When the B-doped a-Ti0.33Si0.67/Si contact (sample 4, dopant on Si site 10 in the film, coordination 7 Ti + 2 Si) is calculated with PET-MAD (a learned potential, unrelaxed), the dopant segregation energy referenced to the bulk is -0.483 eV.
When a Σ11(113) grain boundary in iridium with phosphorus replacing the host atom at the most spacious site is calculated with LDA (SIESTA, unrelaxed, minimal basis), the specific resistance AR is 0.364 fΩ m².
When oxygen chemisorbed on a one-atom-thick iridium overlayer on the (111) face of platinum is calculated with PET-MAD (a learned potential), the adsorption energy ΔE_O at θ = 1/4 ML is -3.40 eV, the E_ads(O) from 1/4 to 1/2 ML is -2.80 eV, the adsorption energy of oxygen on increasing the coverage from 1/2 to 1 ML is -1.65 eV and the ν(O–surface) at 1/4 ML coverage is 459 1/cm.
We ran DFT-r2SCAN on a (10-11) grain boundary in Ru with O in hole 2 and found that its E_seg per defect is -1.55 eV, its interfacial energy of the grain boundary is -1.31 J/m^2, its volume expansion per unit boundary area is 0.640 Å and its specific resistance AR is 0.5703 fΩ m².
When a Mo Σ11(113) GB with a vacancy at the compressed site is calculated with PET-MAD (a learned potential), the E_seg per defect is -2.64 eV, the interfacial energy of the grain boundary is 1.78 J/m^2 and the volume expansion per unit boundary area is 0.202 Å.
We ran PET-MAD (a learned potential) on B hopping along Ge(for Si⁰)-Si³⁺-O at a Si(110)/SiO2 interface, model E (entry 1: Si-Si 2.34 Å, Si-O-Si 115°) at -1.0% strain with charge +1 and found that its site energy difference (final site minus initial site) is -1.15 eV and its migration energy barrier is 0.204 eV.
When Ge hopping along Ge(for Si¹⁺)-O-Si³⁺ at a Si(110)/SiO2 interface, model G (across 28: Si-O-Si 150°) at -2.0% strain is calculated with r2SCAN (VASP, relaxed, arrangements: 3), the ΔE_f referenced to the same atom in the Si crystal is 3.05 eV and the site energy difference (final site minus initial site) is 2.09 eV.
We ran r2SCAN (VASP, relaxed) on phosphorus incorporated interstitially in an amorphous Ti0.50(Si,Ge)0.50 film contacting Si0.5Ge0.5 (site 1 of sample 14, with 1 titanium, 2 germanium and 4 silicon neighbors) and found that its dopant segregation energy referenced to the bulk is 1.02 eV, its change in electron Schottky barrier height is 0.0189 eV and its volume increase due to the dopant is 11.6 Å³.
When the Si³⁺–Si³⁺–O jump of B in model B of the SiO2/Si(001) interface (entry 1, 2.26 Å Si–Si bond, 123° Si–O–Si angle) is calculated with PET-MAD (a learned potential), the site energy difference (final site minus initial site) is -2.20 eV and the migration energy barrier is 0 eV.
We ran DFT-r2SCAN on Ru (10-13) GB with O_i (site 1) + C_i (site 2) + O_i (site 3) and found that its E_seg per defect is -1.40 eV, its interfacial energy of the grain boundary is -2.22 J/m^2, its volume expansion per unit boundary area is 1.12 Å and its specific resistance AR is 1.111 fΩ m².
We ran a tunnelling model on HSE06 + SOC on the Al-doped a-Ti0.33Si0.67/Si contact (sample 2, dopant on Si site 1 in plane 2, with 4 Si neighbors) and found that its log₁₀ of contact resistivity ρ_c in Ω-cm² is -8.97.
We ran LDA (CP2K, on a learned potential's structure) on a Σ19(116) Cu grain boundary with C at interstitial sites 1 and 3 and at the loose substitutional site and found that its specific resistance AR is 0.6337 fΩ m².
When the Rh Σ13(134) GB with interstitial Si at site 1 is calculated with LDA (CP2K, on a learned potential's structure), the specific resistance AR is 0.5295 fΩ m².
When Sn substituting for Ge in the amorphous layer at the Ti0.33(Si,Ge)0.67/Si0.5Ge0.5 interface (site 4, coordinated by 2 Ti, 3 Ge and 1 Si, sample 4) is calculated with r2SCAN (VASP, relaxed), the dopant segregation energy referenced to the bulk is -0.514 eV, the change in electron Schottky barrier height is -0.0243 eV and the volume increase due to the dopant is 4.45 Å³.
When the Sn-doped a-Ti0.50Si0.50/Si contact (sample 7, dopant on Si site 11 in the film, coordination 7 Ti + 2 Si) is calculated with r2SCAN (VASP, relaxed), the dopant segregation energy referenced to the bulk is 0.708 eV, the change in electron Schottky barrier height is -0.017 eV and the volume increase due to the dopant is 6.18 Å³.
We ran PET-MAD (a learned potential) on a Σ11(113) grain boundary in Rh with N in hole 1, in a 2-fold cell and found that its E_seg per defect is -0.269 eV, its interfacial energy of the grain boundary is 0.251 J/m^2 and its volume expansion per unit boundary area is 0.332 Å.
We ran r2SCAN (VASP, free layers: 2, k points: 12, layers: 4, spin orbit: False) on oxygen on the (111) face of platinum and found that its adsorption energy ΔE_O at θ = 1/4 ML is -1.21 eV and its work-function change Δφ at 1/4 monolayer is 0.06 eV.
When O2 on an adsorbate-free zinc monolayer supported on cobalt (0001) at a strain of +1.3% is calculated with PET-MAD (a learned potential), the E_act (O2 diss.) is 0.00 eV and the dissociative adsorption energy of O2 is -5.10 eV.
We ran OrbMol (a learned potential, on PBE0 structures) on the insertion of InCl into ClH2Si-Cl and found that its insertion activation energy ΔE‡ is 119.23 kJ mol⁻¹ and its energy change of the reaction is 28.79 kJ mol⁻¹.
We ran LDA (SIESTA, on a learned potential's structure, single-ζ) on a Σ27(552) molybdenum grain boundary with sulfur replacing the host atoms at both the spacious site and the crowded site and found that its specific resistance AR is 1.103 fΩ m².
When O2 on O-covered Os(0001) (θ_O = 3/4 ML) is calculated with BEEF-vdW (Quantum ESPRESSO), the E_act (O2 diss.) is 0.67 eV, the dissociative adsorption energy of O2 is -2.33 eV and the electron work function prior to the arrival of O2 is 6.36 eV.
We ran a tunnelling model on HSE06 + SOC on S substituting for Si in the film (site 1, 4 Ti and 3 Si neighbors) of the amorphous Ti0.50Si0.50/Si contact (wide sample 1) and found that its log₁₀ of contact resistivity ρ_c in Ω-cm² is -9.19.
When C for Ge in plane 5 (site 3, with 3 Ge and 1 Si as neighbours) at a contact of amorphous Ti0.50(Si,Ge)0.50 on Si0.5Ge0.5, sample 9 is calculated with r2SCAN (our DFT code, on VASP's structure), the dopant segregation energy referenced to the bulk is 0.224 eV and the change in electron Schottky barrier height is 0.00685 eV.
We ran CCSD(T) at the basis limit on H3C-SnH3 bond activation by insertion of SiH2 and found that its insertion activation energy ΔE‡ is 17.44 kJ mol⁻¹, its energy change of the reaction is -261.75 kJ mol⁻¹ and its S–T gap of the attacking species is 92.14 kJ mol⁻¹.